PBE0-1/3 gives InGa2AsP2 (I-4m2) a calculated energy gap of 2.72 eV. DFT-HSE06 predicts that Mg2HgS3 (Cc) has a V/N of 23.7 A^3/atom.